Computed values

Calculations on substitutional Cl at the O site in amorphous InGaZnO4 (averaged across sites) with r2SCAN + transition-state theory (remark: a learned potential made the glass; not checked against measurements; a lower hop is often missed; one hop doesn't show how mobile it is) yield a log10 of the Cl jump frequency per second via the lowest-barrier path, q = +1, at 100 °C of -9.2, a log10 of the Cl jump frequency per second via the lowest-barrier path, q = +1, at 250 °C of -2.8 and a log10 of the Cl jump frequency per second via the lowest-barrier path, q = +1, at 400 °C of 0.8.
With HSE06 + transition-state theory with r2SCAN prefactors, we obtain for interstitial F in amorphous Ga-Zn oxide (Ga:Zn = 1:1) (mean over sites) (remark: a learned potential made the glass; not checked against measurements; a lower hop is often missed; one hop doesn't show how mobile it is) a log10 of the F jump frequency per second via the lowest-barrier path, q = -1, at 100 °C of -1.1, a log10 of the F jump frequency per second via the lowest-barrier path, q = -1, at 250 °C of 3.0 and a log10 of the F jump frequency per second via the lowest-barrier path, q = -1, at 400 °C of 5.2.